Simulation summary

crystal; system; functional; remark; result
Si0.5Ge0.5(100), with OH on each dimer's Si and H on its Ge, on alternate sides of the row; reaction Ge-H* + RuO4 → Ge-(RuO4·H)*, 1.22 nm² cell; optB88-vdW//r²SCAN+rVV10; "r2SCAN+rVV10 missed its lab check on barriers; its electronic state is in doubt; one random arrangement of the alloy"; transition-state energy relative to the separated reactants -0.80 eV
amorphous Si3N4 with 4.3×10¹⁴ cm⁻² NH2 and 4.3×10¹⁴ cm⁻² NH; reaction N-H* + Rh(acac)3 → N-Rh(acac)2* + Hacac (Rh(acac)3 = tris(acetylacetonato)rhodium), 2.33 nm² cell, gas at 10 Pa; transition-state theory on optB88-vdW//r²SCAN+rVV10; "r2SCAN+rVV10 missed its lab check on sticking probabilities; a lower path may exist; its edge-sharing tetrahedra may be unusually reactive; one patch of a glass that a learned potential made; the slab has a lower form"; "Arrhenius E_a of the reaction from the adsorbed state at 250 °C 1.51 eV; log10 of the surface reaction rate constant relative to the adsorbed state, k in s⁻¹, T = 250 °C -2.3; log k_b (base 10, backward reaction, s⁻¹) at 250 °C 7.0; log10 of the reaction probability per impingement at T = 250 °C -10.7"
bare TiN(100); "reaction Mo(CO)6 → Mo(CO)5* + CO* at a full inhibitor layer of pyridine (bound by pyridine → C5H4N* + ½ H2; 4.5 per nm²), 1.78 nm² cell, gas at 10 Pa"; transition-state theory on optB88-vdW//r²SCAN+rVV10; "not checked against measurements; from a constrained structure, not a true saddle; its electronic state is in doubt; the final products' energy is unknown; the inhibitors move aside, over an unknown barrier; with estimated vibrations"; "log10(r_net / s⁻¹) per site at 150 °C, competing reactions neglected -47.6; log10(r_net / s⁻¹) per site at 250 °C, competing reactions neglected -38.9; log10(r_net / s⁻¹) per site at 350 °C, competing reactions neglected -33.0"
clean Mo(110); "reaction C6H5S* + H2 → PhSH + H* at a full inhibitor layer of benzenethiol (bound by PhSH → C6H5S* + ½ H2; 2.0 per nm²), 1.54 nm² cell"; optB88-vdW//r²SCAN+rVV10; r2SCAN+rVV10 missed its lab check on layers' densities and losses; ΔE, separated reactants → separated products 3.53 eV